r²SCAN predicts that a Ga atom (with a share of the trapped electrons; neighbours O at 1.89, 1.90 and 1.93 Å; nearest metal Zn at 2.42 Å; 3.73 Å from the defect) at interstitial H (charge -1; as a hydroxyl; nearest metals Zn at 2.4 Å, Zn at 2.6 Å, In at 2.8 Å, Zn at 3.2 Å and In at 3.3 Å) in InGaZnO₄ in a low-density amorphous state at 5.53 g/cm³ (remark: not checked against measurements; a learned potential made the glass; metals trap two of the electrons, and in HSE06 such forms are almost never as stable as charge +1; without the cell's charged background, about 0.2 eV higher per unit of positive charge; with the core hole its sign may differ) has an initial-state Ga 1s binding-energy shift (relative to its element's mean in the defect-free film) of -0.16 eV and an initial-state Ga 1s binding-energy shift (relative to the same atom without the defect) of -0.01 eV.